{"compound": "Rh2HfSc", "space_group": "Fm-3m", "method": "rev-vdW-DF2", "formation energy [eV/atom]": -0.95}
{"compound": "AgNa2I3", "space_group": "Immm", "method": "PBEsol", "formation energy [eV/atom]": -1.03}
{"compound": "AgGdO2", "space_group": "R-3m", "method": "r2SCAN", "formation energy [eV/atom]": -2.38}
{"compound": "Sn5Pb3Si2", "space_group": "Cm", "method": "optB86b-vdW", "remark": "doubtful: it includes the strain energy of another functional's geometry", "formation energy [eV/atom]": 0.22}